optPBE-vdW run on SrAgIn2 in No. 166, (11-20) slab, film 7.0 angstroms in thickness finished: computed energy gap = 0.00 eV
DFT-PBEsol run on Sn12GeSiO16 in No. 156, neutral interstitial lithium (Li_i), supercell size: 30 atoms, reference: pure elements finished: E_f = -0.81 eV
DFT-r2SCAN run on Ga5AlNP5 in No. 6, neutral interstitial lithium (Li_i), supercell size: 24 atoms, reference: pure elements finished: E_f = 0.18 eV
r2SCAN-L run on Ta2MoPd in No. 123, (110) slab, film 11.4 angstroms in thickness finished: E_vac − E_F = 4.53 eV
BEEF-vdW run on Ba4SrGaAl5 in No. 187, neutral aluminum vacancy (V_Al) (6-fold site), cell size N_atoms = 33 finished: density of electronic states g(E) within roughly 0.4 eV on either side of the Fermi level = 0.700 states/eV per atom
WC run on Sr3Au2In7 in C2/m, Sn substituting for In (7-fold site), 1 in 21 finished: density of electronic states g(E) within roughly 0.4 eV on either side of the Fermi level = 0.408 states/eV per atom
HISS run on NbPt2 in Immm, Sb substituting for Nb, 1 in 9 finished: density of electronic states g(E) within roughly 0.4 eV on either side of the Fermi level = 0.405 states/eV per atom
DFT-HSE06 run on 4H-ZnS in P63mc, Sn substituting for Zn (site 1 of 2), 6.25% Sn finished: a-axis lattice constant = 3.859 Å, length of lattice vector c = 12.81 Å, avg. dopant–NN distance (4 neighbors) = 2.694 Å, atomic volume change ΔΩ/Ω_0 = 3.366 %
DFT-r2SCAN run on Y3RhIn2Al3 in No. 189 finished: formation energy = -0.75 eV atom⁻¹
HSE12s run on LaRh3 in No. 12, iridium-on-rhodium substitution (Ir_Rh) (site 3 of 3), 1 in every 27 substituted finished: density of electronic states g(E) within roughly 0.4 eV on either side of the Fermi level = 0.651 states/eV per atom
DFT-PBEsol run on In2AlSb3 in No. 44, (010) slab, film 6.8 angstroms in thickness finished: ionization energy = 4.70 eV
DFT-r2SCAN run on Y3IrPd2Al3 in No. 157, platinum-on-palladium substitution (Pt_Pd), 1 in every 6 substituted finished: density of electronic states g(E) within roughly 0.4 eV on either side of the Fermi level = 0.647 states/eV per atom
DFT-r2SCAN run on GaSb in No. 166 finished: a-axis lattice constant = 4.344 Å, length of lattice vector c = 21.34 Å, ρ = 5.468 g cm⁻³, mean nearest-neighbor separation = 2.566 Å, minimum distance between any two atoms = 2.464 Å [observed: GaSb (zincblende, F-43m): density = 5610 kg/m³, or 5.61 g/cm³ (298 K)]
DFT-PBEsol run on Ca3Mg4La in No. 123, neutral calcium self-interstitial (Ca_i), cell size N_atoms = 32 finished: density of electronic states g(E) within roughly 0.4 eV on either side of the Fermi level = 0.869 states/eV per atom
vdW-DF2 run on Ga2Al4N5P in No. 156, neutral phosphorus-on-aluminum antisite (P_Al) (site 4 of 4), cell size N_atoms = 36 finished: density of electronic states g(E) within roughly 0.4 eV on either side of the Fermi level = 0.057 states/eV per atom
DFT-PBEsol run on YSc2ZrSb2 in I4mm, (100) surface, 8.3 Å film finished: E_vac − E_F = 3.47 eV
PET-OMAD-S (machine-learned potential) run on Hf3Ru2Pd in No. 123 finished: lowest zone-center optical phonon frequency (negative if imaginary) = 62.87 1/cm
optB88-vdW run on Sn2PtSe6 in C2/m, P substituting for Se (next to 1 Pt and 2 Sn), 1 in 18 (remark: doubtful: it includes the strain energy of another functional's geometry) finished: substitutional energy = 1.13 eV
r2SCAN+D3(BJ) run on CaCu2O3 in No. 59 finished: density of electronic states g(E) within roughly 0.4 eV on either side of the Fermi level = 0.279 states/eV per atom
DFT-PBEsol run on CoAg2Al2 in No. 107, cadmium-on-aluminum substitution (Cd_Al) (12-fold site), 1 in every 10 substituted (remark: doubtful) finished: net μ_spin per cell = 0.000 μB
DFT-r2SCAN run on Cd4HgS4Te in No. 8, (010) slab, film 4.2 angstroms in thickness finished: electron affinity = 3.68 eV
DFT-HSE06 run on NiAl5, (110)-oriented film, roughly 8 Å in thickness, outermost Al sites occupied by Co finished: magnetization M = 0.71 μB per atom
DFT-HSE06 run on ZrAuAl2 in No. 63, (010) slab, film 15.3 angstroms in thickness (remark: doubtful: it includes the strain energy of another functional's geometry) finished: surface energy γ = 1.71 J/m^2
MACE-MPA-0 (machine-learned potential) run on TiOBr in No. 59, chlorine-on-bromine substitution (Cl_Br), 1 in every 8 substituted (remark: doubtful: it includes the strain energy of another functional's geometry) finished: substitutional energy = -0.46 eV